First-principles data

## monoclinic zirconia, nearest-neighbor C_O–Al_Zr pair, charge 0, spin 1/2, on the O site with 3 Zr at a mean 2.09 Å, about C1 symmetry, nucleus: Zr with 7 O at 2.03 to 2.34 Å, 3.31 Å from the atom with the most spin
DD-PBE0 on HSE06 geometries results
remark: this charge is never the stable one; the isotropic part is numerically unsure by about 3 MHz; the isotropic part lacks core polarization
⁹¹Zr isotropic hyperfine coupling constant: -9.17 MHz

## ordered Hf0.5Zr0.5O2 (space group #7), nearest-neighbor Ta_Hf–Sc_Hf pair, polar orthorhombic phase, Hf and Zr in alternate (001) planes, charge +1, spin 1/2, about C1 symmetry, nucleus: Zr with 7 O at 2.02 to 2.27 Å, 2.27 Å from the atom with the most spin
r2SCAN on HSE06 geometries results
remark: the isotropic part is numerically unsure by about 3 MHz; the isotropic part lacks core polarization; in a test radical the isotropic part was over 25% off the all-electron value
⁹¹Zr isotropic hyperfine coupling constant: 6.13 MHz